SnSe, sheet, +1.5% biaxial strain in its plane
functional: PBE
electron affinity: 3.55 eV